Computed values

Compound  Theory  Remark  Result
Nb2Se3(10-1)/Y2BiO2(103) interface  r2SCAN+rVV10  -  work of separation per unit area 0.78 J m-2; shortest interatomic distance across the interface 2.31 angstrom; Φ(Nb2Se3) − Φ(Y2BiO2) 1.22 eV
amorphous ZrO2 with an Al3Cd metal gate  DFT (r2SCAN)  a learned potential made the glass; this method failed a lab check: effective work function on HfO₂  eWF 3.611 eV
C2/m HgCdO2(100) on P-3m1 CaZn2As2(0001)  r2SCAN+rVV10 with HSE06 band edges  -  ΔEv (HgCdO2 relative to CaZn2As2) -1.98 eV; ΔEc (HgCdO2 relative to CaZn2As2) -1.34 eV
amorphous ZrO2 with a Fe3Ta metal gate  DFT (r2SCAN)  a learned potential made the glass; this method failed a lab check: effective work function on HfO₂  eWF 4.018 eV
HfIr3(100)/hexagonal BN(0001) interface  r2SCAN+rVV10  -  shortest interatomic distance across the interface 2.21 angstrom; interface dipole barrier 1.23 eV
VRh contact on β-Ga2O3(001)  r2SCAN with HSE06 band edges  this method failed its lab check  n-type barrier height -0.10 eV; p-type barrier height 4.29 eV
R-3m CuAlO2(01-12) on Pbam PbZrO3(001)  r2SCAN+rVV10  -  work of separation per unit area 1.88 J m-2; shortest interatomic distance across the interface 1.92 angstrom; interface dipole barrier 1.48 eV
Pt(110)/AgGaS2(101) interface  r2SCAN+rVV10  -  shortest interatomic distance across the interface 2.24 angstrom; interface dipole barrier -0.20 eV